- AgSiF6 (P-1), sheet, 1 layer: PET-MAD-S 1.6 (machine-learned potential) (remark: doubtful: it includes the strain energy of another functional's geometry) heat of formation -2.5 eV per atom
- PtSeTe (P3m1), (11-20) surface, 5.9 Å film: DFT (PBE) average nearest-neighbor distance 2.539 Å, vertical distance between the film's topmost and bottommost nuclei 3.688 Å, shortest interatomic distance 2.450 Å
- Cd2PI(11-20) surface (R3m), film thickness 8.7 Å: HSE06@PBE electron affinity (EA) 3.6 eV
- cotunnite-type PbF2(001) surface, film thickness 11.5 Å: revTPSS electron affinity (EA) 1.8 eV
- CuAlSe2 (Amm2), sheet, 1 layer: rev-vdW-DF2 cleaving energy 0.3 J/m^2
- ZrN, (10-10)-oriented slab, ~8 Å thick: DFT (PBE) density of electronic states g(E) within roughly 0.2 eV on either side of the Fermi level 0.388 states/eV per atom
- wurtzite InSb(10-10) surface, film thickness 12.1 Å: DFT (PBE) electron affinity (EA) 4.0 eV; vs lab value: InSb (phase not stated): electron affinity = 4.59 eV (77 K)
- HfZrSi2S2 (P4mm), Sn substituting for Zr, 1 in 4: DFT (PBEsol) (remark: doubtful) ΔE_sub 4.8 eV